## MgCdZn2Te4 [I-4, #82], neutral V_Mg center, relative to the pure elements, supercell of 40 atoms
DFT-LDA results
remark: doubtful: it includes the strain energy of another functional's geometry
energy of formation: 3.45 eV

## HfNiAl5 [P4/mmm], neutral Ni vacancy, 28-atom cell, from the pure elements
DFT (PBEsol) results
energy of formation: 2.16 eV

## IrAgCu2Al4 [P3m1, #156], neutral O_i center, relative to the pure elements, supercell of 32 atoms
HSE06 hybrid DFT results
remark: doubtful: it includes the strain energy of another functional's geometry
energy of formation: -2.17 eV

## Hf2Zr2C3 [P-1, #2], neutral V_Zr center, relative to the pure elements, supercell of 28 atoms
DFT (PBEsol) results
energy of formation: 5.93 eV

## In5AlAs2Sb4 [P1, #1], neutral V_Sb center (site 4 of 4), relative to the pure elements, supercell of 36 atoms
SOGGA results
remark: doubtful: it includes the strain energy of another functional's geometry
energy of formation: 2.64 eV

## LiBaInCl6 [P312, #149], neutral H_i center, relative to the pure elements, supercell of 27 atoms
WC results
remark: doubtful: it includes the strain energy of another functional's geometry
energy of formation: 1.33 eV

## Ba5TaN4F2 [Amm2], neutral N interstitial, 36-atom cell, from the pure elements
r2SCAN meta-GGA results
energy of formation: -2.90 eV

## Rh2Pt [Pnma, #62], neutral V_Rh center (site 1 of 2), 24-atom supercell, Rh-rich conditions
r2SCAN meta-GGA results
energy of formation: 1.29 eV